{"compound": "Ge(100)-(2×1) with the dangling bond of every dimer atom saturated by one H", "system": "surface Ge atom (bonded to 3 Ge, and to Al of the adsorbate; 0.1 Å above the adsorbate-free surface's top heavy atom) beside the adsorbed product of the step Ge-H* + AlMe2(OiPr) → Ge-AlMe(OiPr)* + CH4, at a coverage of 0.78/nm²", "method": "PBEsol ΔSCF on r2SCAN+rVV10 geometries", "remark": "its lab check passed, but had no case like this; a 3p hole stands in for the 3d one; the product may have lower forms", "BE(Ge 3d5/2) relative to E_vac of the surface prior to adsorption (single-line experimental calibration) [eV]": 33.51, "Ge 3d5/2 CLS relative to the substrate component [eV]": -0.20}
{"compound": "bare Cu(111) surface", "system": "Ge atom (bonded to 4 N) of intact adsorbed Ge(NMe2)4, at a coverage of 1.14/nm²", "method": "PBEsol ΔSCF on r2SCAN+rVV10 geometries", "remark": "its lab check passed, but had no case like this; a 3p hole stands in for the 3d one; the hole is probably overscreened in this small cell", "Ge 3d5/2 binding energy (referenced to the Fermi level, calibrated to one measured line) [eV]": 31.61}
{"compound": "AlN(101̄0) (clean surface)", "system": "Ge atom (in GeH3; bonded to 3 H, and to N of the surface) of reacted GeH4 (split into GeH3 (on N) and H (on Al)), at a coverage of 1.08/nm²", "method": "HSE06 ΔSCF on r2SCAN+rVV10 geometries", "remark": "its lab check passed, but had no case like this; a 3p hole stands in for the 3d one; other products may be lower", "BE(Ge 3d5/2) relative to E_vac of the surface prior to adsorption (single-line experimental calibration) [eV]": 36.16}